Simulation summary

r²SCAN+rVV10 predicts that K adatom on free-standing single-layer 1H-MoS2 with a 21.8° tilt boundary of 5- and 7-fold rings containing Mo-Mo bonds (at the site where it adsorbs) has a Bader charge on the K atom of 0.89 e, a K magnetic moment (Hirshfeld) of 0.00 μB, a total magnetisation of 1 μB, a d_min(K–S) of 3.13 Å and a d_min(K–Mo) of 3.78 Å.
r²SCAN+rVV10 predicts that K single atom + 2 V_S (adjacent, both top layer) in free-standing 1H-WS2 monolayer (adsorbed from below) has a Bader charge on the K atom of 0.88 e, a K magnetic moment (Hirshfeld) of 0.01 μB, a total magnetisation of 1 μB, a d_min(K–S) of 3.40 Å and a d_min(K–W) of 3.72 Å.
r²SCAN predicts that interstitially incorporated K in amorphous In2O3 (charge +1 e, most stable site in each amorphous cell, cell-averaged) (remark: a learned potential made the glass) has a Bader charge on the K atom of 0.79 e and a total magnetisation of 0 μB.
r²SCAN+rVV10 gives isolated K atom on defective free-standing ML 1H-WSe2 (one V_Se, upper Se sublayer) (adsorbed from below) a Bader charge on the K atom of 0.89 e, a K magnetic moment (Hirshfeld) of 0.00 μB, a total magnetisation of 1 μB and a d_min(K–Se) of 3.19 Å.